DFT results

DFT (r2SCAN) gives BaAlGaB2O7 (space group No. 146) (remark: doubtful) a mh* (harmonic average over directions) of 5.735 m0. r²SCAN+D3(BJ) gives Pt5PdTe9S3 (space group No. 8) a ΔEf of -0.4 eV/atom. r²SCAN+SOC gives Sb(Ge) (next to 6 Hf and 3 Pd) in HfPdGe (space group No. 157) (site fraction 1/9) a near-Fermi-level density of states (DOS, window half-width ≈ 0.4 eV) of 0.316 states/eV per atom. r²SCAN+SOC gives a (100)-oriented InAlBP3 surface (space group No. 31) (11.1 Å thick) an ionization potential of 5.5 eV. DFT (r2SCAN) predicts that the (110) surface of UAs (space group Pm-3m) (14.6 Å film) has a magnetization M of 1.5 μB/atom. DFT (PBEsol) gives CaMn2C2 (space group No. 70) a magnetization M of 0.3 μB/atom. hybrid DFT (HSE06) predicts that Y6C2PS3 (space group No. 12) has a near-Fermi-level density of states (DOS, window half-width ≈ 0.4 eV) of 0.149 states/eV per atom. MACE-MPA-0 (machine-learned potential) gives C(i) (q = 0) in NiGe2 (space group No. 225) (24-site supercell, μ_Ni at the Ni-rich limit) a ΔEf of 3.3 eV. DFT (r2SCAN) gives a slab cut parallel to the (11-20) plane of Mg2InN (film thickness ~8 Å, plane indexed on the ordered lattice) an E_vac − EF of 3.8 eV. DFT (r2SCAN) predicts that CSnPb2 (space group No. 31) has a near-Fermi-level density of states (DOS, window half-width ≈ 0.4 eV) of 0.400 states/eV per atom. MEAM (force field) predicts that MnCoNi2 (space group No. 123) has an elastic constant C44 of 94.58 GPa and a Poisson's ratio (Voigt–Reuss–Hill average) of 0.320. DFT (r2SCAN) gives GaB2P2Sb (space group P3m1) an a-axis length of 3.600 Å, a cell parameter along the c axis of 8.907 Å, a ρ of 4.568 g/cm3, an average nearest-neighbor distance ⟨dNN⟩ of 2.121 Å and a separation of the closest pair of atoms of 1.951 Å. PET-OMat-S (machine-learned potential) gives Ge substituting for Si in NpPd2Si2 (space group I4/mmm) (1 in 10) (remark: not the ground state) a ΔE_sub of 0.5 eV. DFT (r2SCAN) predicts that In(Cu) in auricupride (AuCu3) (doped with 8.33% indium) has an avg. dopant–NN distance (12 neighbors) of 2.747 Å and a change in average atomic volume of 4.847 %. DFT (LDA) predicts that Se(P) in a sheet of GeP (site fraction 1/24) (remark: doubtful) has an E_vac − EF of 4.6 eV. hybrid DFT (HSE06) gives a (100)-oriented CsCdAs surface (space group No. 129) (9.2 Å thick) a computed Eg of 0.9 eV.